DFT results

## GdAl3 [Pm-3m]
r2SCAN, from the Fermi surface results
mean free-carrier plasma frequency ω_pl: 4.96 eV

## hexagonal Al3CoLu2 [P6_3/mmc, #194]
r2SCAN, from the Fermi surface results
mean free-carrier plasma frequency ω_pl: 2.40 eV

## tetragonal FeGa4Rh5 [P4/mmm, #123]
r2SCAN, from the Fermi surface results
mean free-carrier plasma frequency ω_pl: 3.45 eV

## CuAl5 [P4/mmm]
r2SCAN, from the Fermi surface results
mean free-carrier plasma frequency ω_pl: 9.73 eV

## hexagonal CoIr [P-6m2, #187]
r2SCAN, from the Fermi surface results
mean free-carrier plasma frequency ω_pl: 6.29 eV

## ZrCo2Si2 [I4/mmm]
r2SCAN, from the Fermi surface results
mean free-carrier plasma frequency ω_pl: 4.45 eV

## orthorhombic BTa4Te8 [Pbam, #55]
r2SCAN+rVV10, from the Fermi surface results
mean free-carrier plasma frequency ω_pl: 1.86 eV

## orthorhombic AlCuNb [Amm2, #38]
r2SCAN, from the Fermi surface results
mean free-carrier plasma frequency ω_pl: 2.29 eV

## C15 Ir2Y
r2SCAN, from the Fermi surface results
mean free-carrier plasma frequency ω_pl: 2.54 eV

## Mn3FeAl4 [P4/mmm]
r2SCAN, from the Fermi surface results
mean free-carrier plasma frequency ω_pl: 3.66 eV

## orthorhombic Al5Hf2Li [Pbam, #55]
r2SCAN, from the Fermi surface results
mean free-carrier plasma frequency ω_pl: 4.94 eV

## hexagonal Al9BaNi2 [P6/mmm, #191]
r2SCAN, from the Fermi surface results
mean free-carrier plasma frequency ω_pl: 3.97 eV

## SrRhBi [P21/c]
r2SCAN, from the Fermi surface results
mean free-carrier plasma frequency ω_pl: 1.93 eV

## B2 zirconium cobalt [Pm-3m, #221]
r2SCAN, from the Fermi surface results
mean free-carrier plasma frequency ω_pl: 5.11 eV

## Ir2MnGa [Fm-3m]
r2SCAN, from the Fermi surface results
mean free-carrier plasma frequency ω_pl: 3.45 eV

## tetragonal Bi2GaIn [I-42d, #122]
r2SCAN+rVV10, from the Fermi surface results
mean free-carrier plasma frequency ω_pl: 0.59 eV